{"formula": "In2GaAl2As5", "sg": "R3m, No. 160", "xc": "PET-MAD-S 1.6 (machine-learned potential)", "minimum optical phonon frequency ω_min at the Γ point (imaginary modes negative) [cm^-1]": 36.88}
{"formula": "TiTaAl6", "sg": "P4/mmm, No. 123", "xc": "DFT (PBE)", "near-Fermi-level density of states (DOS, window half-width ≈ 0.4 eV) [states/eV per atom]": 0.302}
{"formula": "HfOS(0 0 1) surface", "sg": "P2_13, No. 198", "case": "5.6 Å film", "xc": "DFT (PBEsol)", "computed minimum direct band gap [eV]": 2.691}
{"formula": "RuPt4", "case": "(001)-oriented film, about 14 Å thick ({110} on the underlying cubic axes)", "xc": "DFT (PBEsol)", "a [Å]": 2.749, "unit cell dimension b [Å]": 3.871, "nearest-neighbor distance averaged over all atoms [Å]": 2.669, "geometric thickness (center to center of the outermost atoms) [Å]": 12.13}